RhCu3 in Pmmm
functional: r2SCAN
V/N: 12.2 Å^3/atom

K2Pd3Te4 in Fmmm
functional: HSE06
V/N: 31.1 Å^3/atom

PtNiCuAl3 in P4mm
functional: r2SCAN+rVV10
V/N: 12.9 Å^3/atom

VNb2CN2 in Amm2
functional: r2SCAN
V/N: 10.3 Å^3/atom

Cd4HgSSe4 in R3m
functional: SOGGA
V/N: 27.4 Å^3/atom

NaVCl6 in R-3
functional: BEEF-vdW
V/N: 28.6 Å^3/atom

Hf2VMo2 in R-3m, uniaxial strain ∥ [11-20]: +2.4%
functional: r2SCAN
V/N: 17.5 Å^3/atom

Cu2HgSnS4 in I-42m, +1% uniaxial strain along [110]
functional: r2SCAN+SOC
V/N: 21.3 Å^3/atom